an SnS-type monolayer of SnSe, at +4% strain along the zigzag axis with the other axis held, in a form with the polar displacement turned along the zigzag axis, on the polar form's lattice; r2SCAN+rVV10 (remark: not checked against measurements); energy relative to the polar form: 44.31 meV per 4-atom cell